According to PBEsol, a substitutional N impurity at the O site (site 5 of 6) in Cd3InGaO6 [R3m] (4.17% N doping) has a calculated gap between filled and empty levels of 0.000 eV. According to DD-PBE0, a substitutional C impurity at the N site (3-fold site) in BaN3Cl [P2_1/m] (1 out of 18) has a calculated gap between filled and empty levels of 3.496 eV, a net spin moment of the cell of 1 μB and a largest spin moment on one atom of 0.298 μB. At the optB88-vdW level, a substitutional Sn impurity at the As site in Ga4P2AsSb [Pm] (1 out of 4) shows a calculated gap between filled and empty levels of 0.000 eV. At the vdW-DF level, a substitutional Al impurity at the Pd site (site 3 of 3) in vysotskite (palladium(II) sulfide) (1 out of 16) shows a calculated gap between filled and empty levels of 0.000 eV. According to r2SCANh, a substitutional Ag impurity at the Cu site in CuInSi2O6 [R3] (1 out of 4) has a calculated gap between filled and empty levels of 1.429 eV. At the LAK level, a substitutional P impurity at the S site in CdHgC4N4S4 [I-4] (12.5% P doping) shows a calculated gap between filled and empty levels of 1.371 eV. According to SCAN+rVV10, a neutral missing Ga atom (site 1 of 4) in Ga7AsSb6 [Imm2] (28-atom host supercell) has a calculated gap between filled and empty levels of 0.000 eV. At the PBEsol level, Pb substituting for As in Ca2AlGeAs [P-1] (1 in 6) (remark: doubtful: the moment doesn't fit the electron count, so bands are partly filled on this k-mesh) shows a calculated gap between filled and empty levels of 0.000 eV. According to r2SCAN, GaAlPSb [P2/m] has a calculated gap between filled and empty levels of 0.000 eV. At the PBEsol level, a neutral Ga antisite on the P site (site 1 of 6) in InGa3Al2P6 [Pmm2] (24-atom host supercell) shows a calculated gap between filled and empty levels of 0.000 eV. According to HSE06, N substituting for O in Ba2UNiO6 [Fm-3m] (1 in 18) has a calculated gap between filled and empty levels of 1.084 eV, a net spin moment of the cell of 5 μB and a largest spin moment on one atom of 1.697 μB. At the HSE06 level, a substitutional Ru impurity at the vanadium site in zircon-type yttrium vanadate (1 out of 6) shows a calculated gap between filled and empty levels of 1.804 eV, a net spin moment of the cell of 1 μB and a largest spin moment on one atom of 0.693 μB.